Computed values

A vacancy of Ga in zinc-blende GaAs [F-43m] (charge 0, spin 3/2, about C3v symmetry, nucleus: As with 4 Ga at 2.45 to 2.47 Å, 4.02 Å from the atom with the most spin, mean of 3 alike) was studied in PBEsol on HSE06 geometries (remark: not a gapped ground state in this method; the isotropic part lacks core polarization; in a test radical the isotropic part was over 25% off the all-electron value), where its isotropic hyperfine coupling to arsenic-75 equals 11.6 MHz and its ⁷⁵As anisotropic hyperfine constant b (A∥ = a + 2b) equals 5.21 MHz. A complex of As replacing Si and B replacing Si in low quartz (silicon(IV) oxide) (charge -1, spin 1/2, about C1 symmetry, nucleus: As with 4 O at 1.75 to 1.89 Å, part of the defect and with the most spin) was studied in DD-PBE0 on HSE06 geometries (remark: this charge is never the stable one; the isotropic part lacks core polarization), where its isotropic hyperfine coupling to arsenic-75 equals 3802 MHz and its ⁷⁵As anisotropic hyperfine constant b (A∥ = a + 2b) equals 93.7 MHz.